When Ba4Ir3O10 (P21/c) is calculated with DFT (r2SCAN), the heat of formation is -1.97 eV atom⁻¹.
We ran r2SCAN+rVV10 on chalcopyrite TlAgSe2 (I-42d) and found that its heat of formation is -0.21 eV atom⁻¹.
We ran DFT (r2SCAN) on Ba₄Ir₃C₅ (C2/m, monoclinic) and found that its heat of formation is -0.19 eV atom⁻¹.
We ran DFT (r2SCAN) on ZrSi2-type LuGe₂ and found that its heat of formation is -0.59 eV atom⁻¹.
We ran DFT (r2SCAN) on SrAg₃ (Pnma, orthorhombic) and found that its heat of formation is -0.20 eV atom⁻¹.
When CsAg5Te4 (P2/c) is calculated with DFT (r2SCAN), the heat of formation is -0.27 eV atom⁻¹.
When Hf₂MoIn (P4/mmm, tetragonal) is calculated with DFT (r2SCAN), the heat of formation is -0.28 eV atom⁻¹.
We ran r2SCAN+rVV10 on CsPO₂S (P-1, triclinic) and found that its heat of formation is -1.93 eV atom⁻¹.
We ran hybrid DFT (HSE06) on Sn₂MoO₆ (P2₁/c, monoclinic) and found that its heat of formation is -1.72 eV atom⁻¹.
We ran r2SCAN+rVV10 on Pd₂Se (Pnma, orthorhombic) and found that its heat of formation is -0.19 eV atom⁻¹.
We ran DFT (r2SCAN) on Al₂GeO₄(OH)₂ (C2/c, monoclinic) and found that its heat of formation is -2.31 eV atom⁻¹.
When W₂GaC (P6₃/mmc, hexagonal) is calculated with DFT (r2SCAN), the heat of formation is 0.11 eV atom⁻¹.